Relaxed structures from a DFT study of Ge at the Σ11 (113)[1-10] symmetric tilt grain boundary in fcc Ir

They can include metastable forms and reference structures, such as a clean host or a free molecule. Learned potentials proposed many of the starting structures, and made any amorphous part.

A periodic cell (1 Ge and 153 Ir atoms), relaxed in r2SCAN with the first 21 atoms held:
154
Lattice="9.5158 -4.5086 0 0 9.0173 0 0 0 25.7641" pbc="T T T"
Ir 7.477 -2.276 0
Ir 0.68 2.233 0
Ir 3.399 2.233 0
Ir 6.117 2.233 0
Ir 8.836 2.233 0
Ir 2.039 6.741 0
Ir 4.758 6.741 0
Ir 2.039 0.203 1.291
Ir 4.758 0.203 1.291
Ir 7.477 0.203 1.291
Ir 0.68 4.712 1.291
Ir 3.399 4.712 1.291
Ir 6.117 4.712 1.291
Ir 8.836 4.712 1.291
Ir 2.039 0.203 24.473
Ir 4.758 0.203 24.473
Ir 7.477 0.203 24.473
Ir 0.68 4.712 24.473
Ir 3.399 4.712 24.473
Ir 6.117 4.712 24.473
Ir 8.836 4.712 24.473
Ir 6.12 -1.837 2.347
Ir 8.838 -1.839 2.342
Ir 2.042 2.669 2.343
Ir 4.761 2.669 2.341
Ir 7.478 2.671 2.348
Ir 0.681 7.178 2.343
Ir 3.401 7.178 2.343
Ir 0.678 0.619 3.557
Ir 3.397 0.619 3.557
Ir 6.116 0.62 3.557
Ir 8.835 0.621 3.557
Ir 2.038 5.128 3.559
Ir 4.756 5.128 3.558
Ir 7.476 5.128 3.557
Ir 4.757 -1.438 4.696
Ir 7.482 -1.437 4.702
Ir 0.681 3.071 4.693
Ir 3.395 3.072 4.693
Ir 6.111 3.072 4.703
Ir 8.836 3.072 4.697
Ir 2.039 7.58 4.697
Ir 8.84 -3.482 5.863
Ir 2.041 1.024 5.869
Ir 4.757 1.025 5.862
Ir 7.478 1.025 5.865
Ir 0.682 5.532 5.868
Ir 3.399 5.533 5.869
Ir 6.118 5.534 5.865
Ir 3.399 -1.027 7.02
Ir 6.116 -1.027 7.016
Ir 8.829 -1.026 7.011
Ir 2.038 3.485 7.024
Ir 4.763 3.482 7.01
Ir 7.475 3.481 7.014
Ir 0.677 7.99 7.019
Ir 7.482 -3.078 8.191
Ir 0.685 1.44 8.189
Ir 3.395 1.44 8.189
Ir 6.114 1.431 8.192
Ir 8.837 1.438 8.189
Ir 4.759 5.946 8.19
Ir 2.041 5.952 8.202
Ir 2.04 -0.626 9.335
Ir 4.756 -0.613 9.322
Ir 7.476 -0.616 9.321
Ir 0.678 3.886 9.315
Ir 3.401 3.887 9.316
Ir 6.12 3.892 9.321
Ir 8.84 3.897 9.321
Ir 6.113 -2.669 10.542
Ir 8.844 -2.659 10.538
Ir 4.747 1.85 10.536
Ir 7.479 1.84 10.54
Ir 3.399 6.349 10.548
Ir 2.038 1.857 10.559
Ir 0.676 6.348 10.55
Ir 0.673 -0.198 11.594
Ir 3.405 -0.199 11.594
Ir 6.111 -0.197 11.589
Ir 8.818 -0.221 11.591
Ge 2.039 4.328 11.603
Ir 4.773 4.288 11.59
Ir 7.482 4.31 11.59
Ir 4.759 -2.24 12.881
Ir 7.473 -2.234 12.886
Ir 0.651 2.262 12.885
Ir 3.434 2.261 12.887
Ir 6.126 2.276 12.885
Ir 8.84 2.268 12.88
Ir 2.041 6.829 12.903
Ir 2.041 4.331 14.091
Ir 0.679 -0.194 14.179
Ir 3.405 -0.194 14.179
Ir 6.116 -0.2 14.174
Ir 8.84 -0.197 14.172
Ir 4.758 4.312 14.17
Ir 7.482 4.309 14.174
Ir 6.118 -2.667 15.226
Ir 8.841 -2.664 15.231
Ir 4.755 1.845 15.232
Ir 7.477 1.84 15.225
Ir 2.039 1.851 15.206
Ir 0.684 6.349 15.219
Ir 3.396 6.349 15.221
Ir 2.041 -0.617 16.441
Ir 4.761 -0.617 16.441
Ir 7.476 -0.614 16.437
Ir 0.685 3.89 16.438
Ir 3.397 3.89 16.437
Ir 6.121 3.895 16.438
Ir 8.837 3.892 16.441
Ir 7.478 -3.067 17.578
Ir 0.682 1.44 17.575
Ir 3.397 1.44 17.575
Ir 6.117 1.442 17.578
Ir 8.838 1.441 17.573
Ir 2.039 5.948 17.573
Ir 4.758 5.95 17.574
Ir 3.399 -1.023 18.747
Ir 6.119 -1.023 18.747
Ir 8.84 -1.021 18.74
Ir 2.04 3.487 18.742
Ir 4.755 3.488 18.74
Ir 7.477 3.485 18.746
Ir 0.68 7.994 18.747
Ir 8.838 -3.482 19.898
Ir 2.041 1.027 19.897
Ir 4.76 1.027 19.898
Ir 7.479 1.026 19.899
Ir 0.682 5.536 19.898
Ir 3.4 5.536 19.898
Ir 6.119 5.535 19.899
Ir 4.76 -1.437 21.069
Ir 7.482 -1.436 21.065
Ir 0.683 3.072 21.069
Ir 3.401 3.072 21.068
Ir 6.117 3.073 21.065
Ir 8.838 3.071 21.069
Ir 2.041 7.58 21.07
Ir 0.681 0.62 22.206
Ir 3.4 0.62 22.207
Ir 6.118 0.619 22.205
Ir 8.837 0.62 22.206
Ir 2.04 5.128 22.206
Ir 4.759 5.13 22.206
Ir 7.478 5.128 22.206
Ir 6.12 -1.839 23.423
Ir 8.838 -1.838 23.421
Ir 2.041 2.671 23.421
Ir 4.761 2.671 23.421
Ir 7.478 2.67 23.422
Ir 0.681 7.179 23.422
Ir 3.401 7.179 23.422

A periodic cell (1 Ge and 153 Ir atoms), relaxed in r2SCAN with the first 21 atoms held:
154
Lattice="9.5158 -4.5086 0 0 9.0173 0 0 0 25.7641" pbc="T T T"
Ir 7.477 -2.276 0
Ir 0.68 2.233 0
Ir 3.399 2.233 0
Ir 6.117 2.233 0
Ir 8.836 2.233 0
Ir 2.039 6.741 0
Ir 4.758 6.741 0
Ir 2.039 0.203 1.291
Ir 4.758 0.203 1.291
Ir 7.477 0.203 1.291
Ir 0.68 4.712 1.291
Ir 3.399 4.712 1.291
Ir 6.117 4.712 1.291
Ir 8.836 4.712 1.291
Ir 2.039 0.203 24.473
Ir 4.758 0.203 24.473
Ir 7.477 0.203 24.473
Ir 0.68 4.712 24.473
Ir 3.399 4.712 24.473
Ir 6.117 4.712 24.473
Ir 8.836 4.712 24.473
Ir 6.119 -1.839 2.342
Ir 8.843 -1.838 2.35
Ir 2.043 2.669 2.34
Ir 4.758 2.669 2.34
Ir 7.475 2.67 2.35
Ir 0.682 7.178 2.342
Ir 3.401 7.178 2.343
Ir 0.68 0.621 3.553
Ir 3.398 0.618 3.559
Ir 6.115 0.621 3.554
Ir 8.834 0.623 3.556
Ir 2.038 5.127 3.559
Ir 4.757 5.128 3.559
Ir 7.476 5.132 3.556
Ir 4.759 -1.437 4.695
Ir 7.475 -1.438 4.694
Ir 0.673 3.072 4.687
Ir 3.398 3.075 4.694
Ir 6.121 3.072 4.686
Ir 8.836 3.07 4.694
Ir 2.037 7.58 4.695
Ir 8.842 -3.488 5.869
Ir 2.044 1.03 5.864
Ir 4.755 1.03 5.864
Ir 7.473 1.021 5.87
Ir 0.68 5.536 5.865
Ir 3.4 5.54 5.875
Ir 6.12 5.535 5.867
Ir 3.397 -1.032 7.016
Ir 6.117 -1.014 7.011
Ir 8.836 -1.022 7.013
Ir 2.033 3.481 7.011
Ir 4.762 3.483 7.011
Ir 7.474 3.486 7.012
Ir 0.678 8.003 7.01
Ir 7.477 -3.068 8.185
Ir 0.688 1.446 8.189
Ir 3.4 1.442 8.201
Ir 6.111 1.447 8.189
Ir 8.839 1.441 8.185
Ir 2.044 5.945 8.191
Ir 4.755 5.946 8.19
Ir 2.035 -0.618 9.325
Ir 4.765 -0.617 9.325
Ir 7.47 -0.618 9.324
Ir 0.669 3.894 9.32
Ge 3.399 3.889 9.306
Ir 6.131 3.893 9.32
Ir 8.845 3.89 9.325
Ir 6.109 -2.68 10.536
Ir 8.833 -2.669 10.54
Ir 2.03 1.835 10.547
Ir 4.763 1.836 10.545
Ir 7.476 1.838 10.538
Ir 0.685 6.338 10.536
Ir 3.398 6.367 10.55
Ir 0.679 -0.209 11.595
Ir 3.398 -0.193 11.596
Ir 6.118 -0.209 11.594
Ir 8.834 -0.205 11.592
Ir 2.043 4.305 11.579
Ir 4.756 4.308 11.581
Ir 7.479 4.303 11.592
Ir 4.76 -2.234 12.885
Ir 7.473 -2.222 12.875
Ir 0.677 2.282 12.884
Ir 3.401 2.278 12.863
Ir 6.124 2.283 12.883
Ir 8.845 2.286 12.875
Ir 2.042 6.782 12.886
Ir 0.682 -0.201 14.174
Ir 3.401 -0.206 14.174
Ir 6.119 -0.201 14.174
Ir 8.84 -0.202 14.174
Ir 2.042 4.303 14.173
Ir 4.757 4.302 14.173
Ir 7.478 4.308 14.173
Ir 6.118 -2.67 15.226
Ir 8.835 -2.67 15.222
Ir 2.038 1.838 15.222
Ir 4.76 1.839 15.223
Ir 7.479 1.839 15.221
Ir 0.68 6.348 15.225
Ir 3.399 6.347 15.223
Ir 2.041 -0.618 16.438
Ir 4.76 -0.618 16.438
Ir 7.478 -0.618 16.439
Ir 0.681 3.89 16.439
Ir 3.4 3.894 16.433
Ir 6.12 3.889 16.438
Ir 8.838 3.89 16.44
Ir 7.478 -3.071 17.577
Ir 0.68 1.439 17.575
Ir 3.399 1.439 17.576
Ir 6.117 1.439 17.575
Ir 8.836 1.438 17.576
Ir 2.039 5.948 17.577
Ir 4.759 5.949 17.576
Ir 3.399 -1.024 18.748
Ir 6.118 -1.025 18.747
Ir 8.837 -1.025 18.747
Ir 2.042 3.484 18.744
Ir 4.757 3.484 18.743
Ir 7.477 3.484 18.747
Ir 0.681 7.992 18.747
Ir 8.839 -3.483 19.898
Ir 2.041 1.026 19.897
Ir 4.76 1.026 19.897
Ir 7.478 1.026 19.897
Ir 0.681 5.534 19.898
Ir 3.401 5.534 19.897
Ir 6.119 5.534 19.898
Ir 4.76 -1.438 21.068
Ir 7.479 -1.437 21.069
Ir 0.681 3.071 21.07
Ir 3.401 3.071 21.069
Ir 6.12 3.071 21.07
Ir 8.838 3.071 21.069
Ir 2.041 7.58 21.068
Ir 0.68 0.619 22.206
Ir 3.4 0.619 22.206
Ir 6.118 0.619 22.206
Ir 8.837 0.619 22.206
Ir 2.041 5.128 22.207
Ir 4.759 5.128 22.206
Ir 7.478 5.128 22.207
Ir 6.119 -1.838 23.42
Ir 8.838 -1.838 23.422
Ir 2.041 2.67 23.421
Ir 4.76 2.67 23.421
Ir 7.479 2.669 23.423
Ir 0.683 7.18 23.419
Ir 3.401 7.179 23.422

A periodic cell (1 Ge and 153 Ir atoms), relaxed in r2SCAN with the first 21 atoms held:
154
Lattice="9.5158 -4.5086 0 0 9.0173 0 0 0 25.7641" pbc="T T T"
Ir 7.477 -2.276 0
Ir 0.68 2.233 0
Ir 3.399 2.233 0
Ir 6.117 2.233 0
Ir 8.836 2.233 0
Ir 2.039 6.741 0
Ir 4.758 6.741 0
Ir 2.039 0.203 1.291
Ir 4.758 0.203 1.291
Ir 7.477 0.203 1.291
Ir 0.68 4.712 1.291
Ir 3.399 4.712 1.291
Ir 6.117 4.712 1.291
Ir 8.836 4.712 1.291
Ir 2.039 0.203 24.473
Ir 4.758 0.203 24.473
Ir 7.477 0.203 24.473
Ir 0.68 4.712 24.473
Ir 3.399 4.712 24.473
Ir 6.117 4.712 24.473
Ir 8.836 4.712 24.473
Ir 6.12 -1.839 2.343
Ir 8.838 -1.838 2.345
Ir 2.041 2.671 2.342
Ir 4.76 2.671 2.343
Ir 7.479 2.671 2.344
Ir 0.682 7.178 2.342
Ir 3.4 7.178 2.343
Ir 0.678 0.621 3.556
Ir 3.397 0.621 3.555
Ir 6.117 0.621 3.556
Ir 8.833 0.621 3.558
Ir 2.038 5.13 3.557
Ir 4.757 5.13 3.557
Ir 7.478 5.13 3.557
Ir 4.757 -1.436 4.693
Ir 7.476 -1.435 4.695
Ir 0.679 3.074 4.694
Ir 3.398 3.072 4.695
Ir 6.117 3.074 4.695
Ir 8.834 3.073 4.694
Ir 2.038 7.581 4.693
Ir 8.842 -3.48 5.872
Ir 2.041 1.027 5.862
Ir 4.757 1.027 5.862
Ir 7.473 1.028 5.872
Ir 0.681 5.535 5.864
Ir 3.4 5.534 5.865
Ir 6.119 5.534 5.863
Ir 3.397 -1.023 7.016
Ir 6.116 -1.024 7.01
Ir 8.834 -1.021 7.017
Ir 2.038 3.484 7.017
Ir 4.758 3.485 7.017
Ir 7.478 3.488 7.016
Ir 0.679 7.995 7.009
Ir 7.479 -3.072 8.186
Ir 0.676 1.441 8.18
Ir 3.4 1.442 8.185
Ir 6.123 1.44 8.178
Ir 8.836 1.438 8.186
Ir 2.037 5.948 8.183
Ir 4.761 5.948 8.184
Ir 2.042 -0.614 9.321
Ir 4.757 -0.614 9.321
Ir 7.471 -0.624 9.331
Ir 0.68 3.894 9.327
Ir 3.4 3.888 9.335
Ir 6.118 3.893 9.327
Ir 8.844 3.884 9.331
Ir 6.12 -2.658 10.529
Ir 8.838 -2.661 10.536
Ir 2.03 1.843 10.534
Ir 4.763 1.845 10.534
Ir 7.47 1.847 10.535
Ir 3.397 6.338 10.522
Ir 0.673 6.359 10.529
Ir 0.687 -0.192 11.593
Ir 3.397 -0.215 11.59
Ir 6.108 -0.192 11.594
Ir 8.838 -0.197 11.592
Ir 2.048 4.328 11.594
Ir 4.747 4.326 11.595
Ir 7.473 4.31 11.592
Ir 4.772 -2.232 12.88
Ir 7.478 -2.235 12.881
Ge 3.401 2.127 12.884
Ir 0.674 2.291 12.88
Ir 6.128 2.292 12.88
Ir 8.838 2.275 12.88
Ir 2.029 6.785 12.879
Ir 0.692 -0.197 14.17
Ir 3.401 -0.222 14.175
Ir 6.112 -0.195 14.17
Ir 8.842 -0.202 14.172
Ir 2.053 4.32 14.168
Ir 4.751 4.323 14.168
Ir 7.477 4.308 14.172
Ir 6.122 -2.66 15.233
Ir 8.841 -2.664 15.227
Ir 2.033 1.842 15.231
Ir 4.766 1.841 15.229
Ir 7.473 1.845 15.227
Ir 3.399 6.334 15.239
Ir 0.676 6.356 15.232
Ir 2.043 -0.615 16.442
Ir 4.758 -0.616 16.442
Ir 7.472 -0.625 16.433
Ir 0.682 3.892 16.436
Ir 3.4 3.886 16.428
Ir 6.12 3.891 16.436
Ir 8.844 3.883 16.432
Ir 7.479 -3.073 17.577
Ir 0.675 1.439 17.585
Ir 3.399 1.44 17.578
Ir 6.123 1.439 17.584
Ir 8.836 1.436 17.577
Ir 2.037 5.947 17.579
Ir 4.761 5.947 17.579
Ir 3.4 -1.025 18.747
Ir 8.836 -1.022 18.747
Ir 2.04 3.483 18.747
Ir 4.76 3.483 18.746
Ir 7.479 3.486 18.748
Ir 6.118 -1.025 18.755
Ir 0.682 7.992 18.753
Ir 8.842 -3.482 19.891
Ir 2.042 1.025 19.901
Ir 4.758 1.026 19.901
Ir 7.475 1.027 19.891
Ir 0.682 5.534 19.899
Ir 3.4 5.533 19.898
Ir 6.12 5.533 19.899
Ir 4.76 -1.438 21.071
Ir 7.48 -1.438 21.07
Ir 0.682 3.072 21.07
Ir 3.401 3.07 21.068
Ir 6.119 3.072 21.069
Ir 8.837 3.071 21.07
Ir 2.041 7.579 21.071
Ir 0.68 0.618 22.207
Ir 3.399 0.62 22.208
Ir 6.119 0.62 22.207
Ir 8.835 0.62 22.206
Ir 2.04 5.128 22.206
Ir 4.758 5.128 22.207
Ir 7.479 5.129 22.206
Ir 6.12 -1.84 23.421
Ir 8.838 -1.837 23.42
Ir 2.041 2.671 23.422
Ir 4.761 2.67 23.422
Ir 7.478 2.671 23.419
Ir 0.681 7.178 23.422
Ir 3.401 7.179 23.421

A periodic cell (1 Ge and 153 Ir atoms), relaxed in r2SCAN with the first 21 atoms held:
154
Lattice="9.5158 -4.5086 0 0 9.0173 0 0 0 25.7641" pbc="T T T"
Ir 7.477 -2.276 0
Ir 0.68 2.233 0
Ir 3.399 2.233 0
Ir 6.117 2.233 0
Ir 8.836 2.233 0
Ir 2.039 6.741 0
Ir 4.758 6.741 0
Ir 2.039 0.203 1.291
Ir 4.758 0.203 1.291
Ir 7.477 0.203 1.291
Ir 0.68 4.712 1.291
Ir 3.399 4.712 1.291
Ir 6.117 4.712 1.291
Ir 8.836 4.712 1.291
Ir 2.039 0.203 24.473
Ir 4.758 0.203 24.473
Ir 7.477 0.203 24.473
Ir 0.68 4.712 24.473
Ir 3.399 4.712 24.473
Ir 6.117 4.712 24.473
Ir 8.836 4.712 24.473
Ir 6.119 -1.839 2.34
Ir 8.839 -1.838 2.341
Ir 2.043 2.668 2.343
Ir 4.761 2.669 2.342
Ir 7.48 2.669 2.34
Ir 0.682 7.177 2.34
Ir 3.401 7.177 2.341
Ir 0.678 0.62 3.555
Ir 3.397 0.619 3.555
Ir 6.112 0.62 3.562
Ir 8.836 0.619 3.556
Ir 2.039 5.127 3.557
Ir 4.757 5.127 3.557
Ir 7.481 5.128 3.562
Ir 4.757 -1.438 4.689
Ir 7.474 -1.437 4.691
Ir 0.679 3.069 4.695
Ir 3.399 3.07 4.695
Ir 6.119 3.072 4.69
Ir 8.836 3.07 4.69
Ir 2.039 7.578 4.695
Ir 8.832 -3.485 5.857
Ir 2.041 1.025 5.866
Ir 4.764 1.024 5.858
Ir 7.479 1.023 5.863
Ir 0.679 5.532 5.863
Ir 3.403 5.531 5.864
Ir 6.119 5.533 5.863
Ir 3.398 -1.023 7.009
Ir 6.113 -1.034 7.022
Ir 8.831 -1.028 7.014
Ir 2.038 3.487 7.022
Ir 4.761 3.481 7.013
Ir 7.479 3.475 7.021
Ir 0.678 7.995 7.009
Ir 7.481 -3.071 8.188
Ir 0.685 1.438 8.186
Ir 3.397 1.438 8.185
Ir 6.115 1.437 8.188
Ir 8.838 1.441 8.185
Ir 2.041 5.945 8.184
Ir 4.758 5.949 8.185
Ir 2.041 -0.638 9.315
Ir 4.748 -0.611 9.326
Ir 7.475 -0.617 9.326
Ir 0.671 3.893 9.312
Ir 3.41 3.892 9.312
Ir 6.123 3.89 9.326
Ir 8.849 3.897 9.327
Ir 6.103 -2.669 10.545
Ir 8.833 -2.668 10.536
Ir 4.758 1.84 10.536
Ir 7.487 1.84 10.545
Ir 0.679 6.344 10.544
Ir 3.396 6.343 10.544
Ge 2.039 1.836 10.582
Ir 0.685 -0.196 11.582
Ir 3.394 -0.198 11.582
Ir 6.113 -0.203 11.591
Ir 8.846 -0.217 11.589
Ir 2.039 4.262 11.572
Ir 4.749 4.291 11.59
Ir 7.481 4.306 11.591
Ir 4.756 -2.236 12.893
Ir 7.483 -2.231 12.885
Ir 0.674 2.294 12.918
Ir 3.41 2.294 12.917
Ir 6.117 2.278 12.885
Ir 8.844 2.27 12.893
Ir 2.042 6.795 12.885
Ir 0.682 -0.189 14.167
Ir 3.402 -0.189 14.167
Ir 6.12 -0.197 14.171
Ir 8.832 -0.187 14.171
Ir 2.041 4.306 14.172
Ir 4.766 4.323 14.17
Ir 7.48 4.312 14.17
Ir 6.118 -2.664 15.228
Ir 8.832 -2.666 15.238
Ir 2.04 1.844 15.229
Ir 4.764 1.843 15.237
Ir 7.477 1.845 15.228
Ir 0.682 6.356 15.22
Ir 3.398 6.356 15.219
Ir 2.041 -0.616 16.44
Ir 4.759 -0.616 16.441
Ir 7.477 -0.612 16.44
Ir 0.681 3.895 16.443
Ir 3.4 3.895 16.442
Ir 6.12 3.896 16.44
Ir 8.838 3.892 16.44
Ir 7.479 -3.065 17.574
Ir 0.681 1.442 17.58
Ir 3.399 1.441 17.579
Ir 6.116 1.444 17.575
Ir 8.838 1.443 17.579
Ir 2.04 5.952 17.576
Ir 4.757 5.952 17.578
Ir 3.399 -1.02 18.748
Ir 6.118 -1.021 18.748
Ir 8.837 -1.021 18.749
Ir 2.04 3.488 18.747
Ir 4.758 3.488 18.748
Ir 7.477 3.488 18.748
Ir 0.681 7.997 18.748
Ir 8.837 -3.481 19.901
Ir 2.04 1.028 19.9
Ir 4.76 1.028 19.901
Ir 7.478 1.028 19.899
Ir 0.681 5.537 19.899
Ir 3.401 5.537 19.899
Ir 6.119 5.538 19.898
Ir 4.76 -1.436 21.07
Ir 7.479 -1.436 21.069
Ir 0.682 3.072 21.069
Ir 3.4 3.073 21.069
Ir 6.119 3.073 21.069
Ir 8.838 3.073 21.069
Ir 2.041 7.582 21.069
Ir 0.68 0.621 22.207
Ir 3.4 0.621 22.208
Ir 6.118 0.621 22.207
Ir 8.838 0.621 22.209
Ir 2.04 5.13 22.207
Ir 4.758 5.13 22.208
Ir 7.477 5.129 22.207
Ir 6.119 -1.838 23.422
Ir 8.838 -1.837 23.422
Ir 2.042 2.671 23.422
Ir 4.76 2.671 23.421
Ir 7.479 2.672 23.423
Ir 0.682 7.179 23.422
Ir 3.4 7.18 23.421

A slab (1 Ge and 154 Ir atoms), relaxed in r2SCAN with the first 21 atoms held:
155
Lattice="9.5158 -4.5086 0 0 9.0173 0 0 0 37.1" pbc="T T F"
Ir 2.036 0.199 17.839
Ir 4.755 0.199 17.839
Ir 7.474 0.199 17.839
Ir 0.677 4.708 17.839
Ir 3.396 4.707 17.839
Ir 6.114 4.707 17.839
Ir 8.833 4.707 17.839
Ir 7.474 -2.278 19.133
Ir 0.677 2.231 19.133
Ir 3.396 2.231 19.133
Ir 6.114 2.231 19.133
Ir 8.833 2.231 19.133
Ir 2.036 6.739 19.133
Ir 4.755 6.739 19.133
Ir 2.036 0.206 20.416
Ir 4.755 0.206 20.416
Ir 7.474 0.206 20.416
Ir 0.677 4.715 20.416
Ir 3.396 4.715 20.416
Ir 6.114 4.715 20.416
Ir 8.833 4.715 20.416
Ge 2.039 0.34 5.388
Ir 2.036 6.83 6.413
Ir 4.793 -2.223 6.473
Ir 7.474 -2.21 6.49
Ir 0.67 2.294 6.456
Ir 3.403 2.294 6.457
Ir 6.115 2.298 6.491
Ir 8.796 2.286 6.472
Ir 0.631 -0.2 7.444
Ir 3.44 -0.201 7.445
Ir 6.126 -0.189 7.394
Ir 8.829 -0.18 7.389
Ir 2.035 4.333 7.38
Ir 4.756 4.33 7.388
Ir 7.459 4.32 7.396
Ir 0.684 6.339 8.636
Ir 3.389 6.341 8.636
Ir 6.117 -2.698 8.664
Ir 8.847 -2.7 8.659
Ir 2.036 1.822 8.665
Ir 4.742 1.808 8.659
Ir 7.473 1.811 8.663
Ir 2.037 -0.621 9.8
Ir 4.776 -0.623 9.82
Ir 7.481 -0.621 9.796
Ir 0.676 3.894 9.779
Ir 3.398 3.894 9.779
Ir 6.108 3.887 9.797
Ir 8.815 3.886 9.819
Ir 7.473 -3.077 10.945
Ir 0.678 1.427 10.945
Ir 3.393 1.428 10.944
Ir 6.113 1.432 10.945
Ir 8.832 1.429 10.938
Ir 2.036 5.94 10.927
Ir 4.754 5.939 10.938
Ir 3.397 -1.028 12.099
Ir 6.12 -1.029 12.108
Ir 8.835 -1.028 12.096
Ir 2.035 3.485 12.091
Ir 4.751 3.481 12.096
Ir 7.467 3.48 12.107
Ir 0.675 7.989 12.099
Ir 8.836 -3.486 13.278
Ir 2.036 1.024 13.276
Ir 4.752 1.023 13.278
Ir 7.476 1.023 13.273
Ir 0.679 5.533 13.27
Ir 3.393 5.533 13.27
Ir 6.113 5.532 13.273
Ir 4.754 -1.44 14.427
Ir 7.474 -1.439 14.425
Ir 0.677 3.07 14.423
Ir 3.394 3.07 14.424
Ir 6.112 3.07 14.426
Ir 8.832 3.069 14.427
Ir 2.035 7.578 14.426
Ir 0.677 0.616 15.579
Ir 3.394 0.617 15.578
Ir 6.116 0.617 15.577
Ir 8.832 0.616 15.576
Ir 2.035 5.126 15.575
Ir 4.754 5.125 15.576
Ir 7.471 5.126 15.577
Ir 6.117 -1.841 16.787
Ir 8.835 -1.842 16.788
Ir 2.037 2.667 16.789
Ir 4.755 2.667 16.788
Ir 7.474 2.667 16.787
Ir 0.678 7.175 16.788
Ir 3.398 7.175 16.788
Ir 6.114 -1.836 21.468
Ir 8.833 -1.836 21.468
Ir 2.036 2.672 21.468
Ir 4.755 2.672 21.468
Ir 7.473 2.672 21.468
Ir 0.676 7.181 21.468
Ir 3.395 7.181 21.469
Ir 0.677 0.623 22.691
Ir 3.395 0.623 22.691
Ir 6.114 0.623 22.69
Ir 8.833 0.623 22.69
Ir 2.036 5.132 22.691
Ir 4.755 5.132 22.691
Ir 7.473 5.131 22.69
Ir 4.755 -1.433 23.815
Ir 7.474 -1.433 23.816
Ir 0.677 3.076 23.815
Ir 3.395 3.076 23.815
Ir 6.114 3.076 23.815
Ir 8.833 3.076 23.815
Ir 2.036 7.585 23.815
Ir 8.833 -3.48 25.004
Ir 2.036 1.028 25.004
Ir 4.755 1.029 25.004
Ir 7.474 1.028 25.004
Ir 0.677 5.537 25.004
Ir 3.396 5.537 25.004
Ir 6.114 5.537 25.005
Ir 3.394 -1.022 26.151
Ir 6.113 -1.022 26.151
Ir 8.832 -1.022 26.151
Ir 2.035 3.486 26.151
Ir 4.754 3.487 26.151
Ir 7.473 3.487 26.151
Ir 0.675 7.995 26.151
Ir 7.474 -3.069 27.312
Ir 0.677 1.439 27.312
Ir 3.396 1.439 27.312
Ir 6.115 1.439 27.312
Ir 8.833 1.439 27.312
Ir 2.036 5.948 27.312
Ir 4.755 5.948 27.312
Ir 2.036 -0.64 28.427
Ir 4.755 -0.64 28.427
Ir 7.474 -0.64 28.427
Ir 0.677 3.868 28.427
Ir 3.396 3.868 28.427
Ir 6.114 3.868 28.427
Ir 8.833 3.868 28.427
Ir 6.112 -2.631 29.717
Ir 8.831 -2.631 29.716
Ir 2.034 1.878 29.716
Ir 4.753 1.878 29.716
Ir 7.472 1.878 29.716
Ir 0.675 6.386 29.716
Ir 3.393 6.386 29.716
Ir 0.677 -0.147 30.603
Ir 3.396 -0.147 30.603
Ir 6.114 -0.147 30.603
Ir 8.833 -0.147 30.603
Ir 2.036 4.362 30.603
Ir 4.755 4.362 30.603
Ir 7.474 4.362 30.603
